{"formula": "STe₈", "sg": "#5", "xc": "PBEsol", "lattice constant a [Å]": 7.361, "lattice constant b [Å]": 4.314, "lattice constant c [Å]": 17.39, "density [g/cm³]": 6.330, "mean distance to the nearest neighbour [Å]": 2.772, "β of the conventional cell [°]": 90.26}
{"formula": "NbO₆Sr₂Ti", "sg": "#123", "xc": "r2SCAN", "lattice constant a [Å]": 5.618, "lattice constant c [Å]": 3.982}
{"formula": "Ge₄SnTe₅", "sg": "#8", "case": "Bi_Te (site 3 of 3), 10% Bi-doped", "xc": "r2SCAN", "lattice constant a [Å]": 7.244, "lattice constant b [Å]": 21.20, "lattice constant c [Å]": 4.520, "mean distance from the doped site to its 6 nearest neighbours [Å]": 3.097, "change in volume per atom [%]": 0.951}
{"formula": "HfS₂Se₂Ti", "sg": "#6", "xc": "PBE+D3(BJ)", "lattice constant a [Å]": 5.825, "lattice constant b [Å]": 3.544, "lattice constant c [Å]": 6.137, "density [g/cm³]": 5.878, "mean distance to the nearest neighbour [Å]": 2.491, "mean distance from Ti to its 6 nearest neighbours [Å]": 2.504}